* SiH2(NHtBu)2 adsorbed on α-cristobalite SiO2(101) with 2.4 OSiMe3 and 2.4 OH per nm², molecularly adsorbed at 0.61 per nm²: r2SCAN+rVV10 (remark: distant slab atoms move, so it may depend on the cell's size; one of several forms of this termination) deformation energy of the surface 0.08 eV, deformation energy of the adsorbate 0.01 eV, interaction energy of the deformed adsorbate and surface -0.62 eV, nonlocal dispersion term of the adsorption energy -0.53 eV
* amorphous InGaZnO_x (In/Ga/Zn molar ratio 3/2/1), Ga atom (bonded to 6 O at 1.92 to 2.17 Å), quenched sample no. 2, free of defects: r2SCAN (remark: such values missed their lab check; a learned potential made the glass) quadrupole coupling C_Q of ⁷¹Ga -6.8 MHz, field-gradient asymmetry η 0.89
* the gas-phase dissociation PbS → Pb + S: B2GP-PLYP-D3(BJ)//ωB97X-D3(BJ) (remark: not checked against measurements; an atom's spin-orbit lowering may be too small) bond dissociation energy at 0 K 3.88 eV
* a free-standing (001) film of 6 cation layers cut from polar orthorhombic (Pca21) Hf0.5Zr0.5O2, polar axis c, Hf and Zr in alternate planes, with 1 × (O replaced by N on the positive face and H⁺ added on the negative face) per 26 Å² cell: PBEsol on r2SCAN+rVV10 geometries (remark: not checked against measurements; sensitive to the arrangement of H) vacuum level at the polarization's positive face minus that at its negative face 1.46 eV